At the r²SCAN+rVV10 level, ZnBiCsTe3 [Cmcm, #63] shows a density ρ of 6.02 g/cm^3, a decomposition energy (negative if stable) of 1 meV per atom and an atomization energy per atom of 2.77 eV atom⁻¹.
According to r²SCAN+rVV10, B1 YAs has a density ρ of 5.56 g/cm^3, an atomization energy per atom of 5.53 eV atom⁻¹ and a D(EF) of 0.08 per eV per atom. When it is measured, the density is 5.59 g/cm³ (cubic) and the cohesive energy is 1043 kJ/mol (heats of formation).
At the DFT-r2SCAN level, Zr32C4O12Cl [Cm, #8] (no spin) shows a density ρ of 6.65 g/cm^3, an atomization energy per atom of 6.67 eV atom⁻¹ and a D(EF) of 0.399 per eV per atom.
According to DFT-r2SCAN, TaSi [Immm, #71] has a density ρ of 10.62 g/cm^3, a decomposition energy (negative if stable) of 88 meV per atom, an atomization energy per atom of 6.77 eV atom⁻¹ and a D(EF) of 0.14 per eV per atom.
At the DFT-r2SCAN level, Ta2Ru3Sn2 [R3m] shows a density ρ of 12.28 g/cm^3, a decomposition energy (negative if stable) of -67 meV per atom and an atomization energy per atom of 6.29 eV atom⁻¹.
According to DFT-r2SCAN, W23MnN48 [C222, #21] has a density ρ of 5.57 g/cm^3, a decomposition energy (negative if stable) of 214 meV per atom and an atomization energy per atom of 6.04 eV atom⁻¹.
At the r²SCAN+rVV10 level, MgAl2S4 [R-3m] shows a density ρ of 2.39 g/cm^3, a decomposition energy (negative if stable) of 38 meV per atom and an atomization energy per atom of 4.46 eV atom⁻¹.
At the DFT-r2SCAN level, LuPrO3 perovskite shows a density ρ of 8.37 g/cm^3 and a decomposition energy (negative if stable) of -2 meV per atom.